Crystal	Symmetry	System	Method	Remark	Result
In2NiS4	I-4, No. 82	-	MACE-MPA-0 (machine-learned potential)	-	V/N 23.6 A^3/atom
PbCuCe	P6_3/mmc, No. 194	-	TASK	-	calculated bandgap 0.00 eV
Mo2HfC2	R-3m, No. 166	-	MS-PBEl	-	DOS near EF (about ±0.2 eV) 0.519 states/eV per atom
Fe2Co3Ge	C2/m	-	r2SCAN	doubtful: it includes the strain energy of another functional's geometry	enthalpy of formation -0.08 eV atom⁻¹
In3Ni8Ag	R3m, No. 160	under biaxial strain of +1.5% in the (10-10) plane	PET-OMat-S (machine-learned potential)	-	elastic strain energy 3.263 meV/atom; mean in-plane stress (negative in compression) 2.504 GPa
Ga3AlZn4Ca2	C222, No. 21	-	PBEsol	-	softest optical mode frequency at q = 0 (negative if unstable) 62.94 1/cm
B7NP6	I-4m2, No. 119	under biaxial strain of +3% in the (001) plane	HSEsol	-	calculated bandgap 1.18 eV
Cu4Al3	R3	-	r2SCAN	-	DOS near EF (about ±0.2 eV) 0.239 states/eV per atom; ΔE (vs. Immm phase) 33.03 meV/atom